formula, system, functional, remark, result
gaseous Mo(CO)(CNMe), name: carbonyl(methyl isocyanide)molybdenum, G0W0@ωB97X-D3(BJ)//ωB97X-D3(BJ), not checked against measurements; a ground state's spin is unsure, "binding energy of occupied level 13 counted down from the HOMO, degenerate levels counted once 16.8 eV; binding energy of occupied level 14 counted down from the HOMO, degenerate levels counted once 17.6 eV; binding energy of occupied level 15 counted down from the HOMO, degenerate levels counted once 23.8 eV; binding energy of occupied level 16 counted down from the HOMO, degenerate levels counted once 28.8 eV; binding energy of occupied level 17 counted down from the HOMO, degenerate levels counted once 32.0 eV"
gaseous CHBrI, name: bromoiodomethyl radical, G0W0@ωB97X-D3(BJ)//ωB97X-D3(BJ), not checked against measurements, "binding energy of occupied level 13 counted down from the HOMO, degenerate levels counted once 22.8 eV; binding energy of occupied level 14 counted down from the HOMO, degenerate levels counted once 26.1 eV"